We ran ωB97M-V//r2SCAN+rVV10 with a CCSD(T) cluster correction on the reaction SiCl2(g) + CH3* → CH2(SiHCl2)* (insertion in a surface bond) at a surface C atom at a step's edge on otherwise hydrogen-covered (0001) face of 4H-SiC with bilayer steps (next to an H-covered C atom, in-plane cell area 2.62 nm²) (remark: not checked against measurements) and found that its pre-reaction adsorption energy, negative when bound is -0.42 eV and its reaction energy from separated reactants to product is -1.54 eV. We ran transition-state theory on HSE06-D3(BJ) on r2SCAN+rVV10 geometries on one Ne atom on free-standing graphene with a six-atom hole (one ring) (remark: not checked against measurements; rough, by a factor of ten or more; no tunnelling) and found that its log10 of the number of permeation-barrier crossings per pore per second from feed gas at 1 bar and 25 °C is 5.0 and its log10 of the number of permeation-barrier crossings per pore per second from feed gas at 1 bar and 400 °C is 6.2. We ran DFT (r2SCAN) on Ir (fcc) sigma-7 (321)[$\bar{1}$11] symmetric tilt grain boundary with F solute (solute coverage of one atom per 0.83 nm²) (remark: not checked against measurements) and found that its segregation energy to the free surface, referenced to a substitutional solute in bulk Ir, without solute migration to another surface site after cleavage (negative favours segregation) is -4.19 eV. We ran HSE06 ΔSCF on r2SCAN+rVV10 geometries on an N atom (in a molecule with no bond to the surface; bonded to 3 C; accepting an H bond from O) of intact adsorbed NEt3 on (101)-oriented α-cristobalite SiO$_2$ with a single-silanol surface concentration of 4.9 × 10¹⁴ cm⁻² (adsorption density 0.61 nm⁻²) (remark: not checked against measurements) and found that its core-level N 1s binding-energy shift (relative to N bonded to 3 C in gaseous NEt3) is 1.00 eV. We ran DFT (r2SCAN) on an ordered alloy formed by replacing 1 out of every 8 Al atoms with Sc in AlN (space group P6$_3$mc) (wurtzite, charge-neutral Al$_7$ScN$_8$ supercell, space group P3m1, uniaxial tension along [0001], other stress components relaxed) and found that its volumetric strain at a tensile strain of 1% is 0.5 %, its volumetric strain at a tensile strain of 2.5% is 1.4 %, its volumetric strain at a tensile strain of 5% is 2.9 %, its volumetric strain at a tensile strain of 7.5% is 4.6 %, its volumetric strain at a tensile strain of 10% is 6.4 % and its volumetric strain at a tensile strain of 12.5% is 8.4 %. When the reaction Ru(PhEt)(chd)* + O* → Ru(PhEt)* + cyclo[CH(O)CH2CH2CHCHCH]* on Ru(10-15) (PhEt: ethylbenzene, chd: 1,3-cyclohexadiene) is calculated with r2SCAN+rVV10//rev-vdW-DF2 (remark: this method puts whole depositions too far uphill; a bond is so stretched that an adsorbate may be little more than its pieces), the reaction energy with each species adsorbed separately is 0.45 eV. We ran r2SCAN+rVV10 on AlMe3 adsorbed on fluorinated monoclinic HfO2(-111), with 18.3 F per nm² (coverage 0.76 per nm², intact) (remark: not checked against measurements; partly dissociated, with a bond stretched by over 18%; the surface is metastable, as it has a lower form; at best metastable, as a reacted form is lower in r2SCAN+rVV10; a bond of the surface opens) and found that its E$_{ad}$ with ½ E(Al2Me6) as the gas-phase reference is -0.38 eV. We ran RPBE//r2SCAN+rVV10 on the reaction O-H* + HfCl4 → O-HfCl3* + HCl (first ligand exchange) on hydroxylated (110) face of rutile SnO$_2$ with 4.7 terminal OH and 4.7 bridging OH per nm² (in-plane supercell area 1.29 nm²) (remark: r2SCAN+rVV10 missed its lab check on barriers; a higher saddle may lie on the way; a more strongly bound state lies off this path; sensitive to the slab's thickness) and found that its activation energy with respect to the adsorbed reactant is 0.59 eV and its max(E$_j$ − E$_i$) over all states i and later states j of the reaction path, including the desorbed state is 0.59 eV.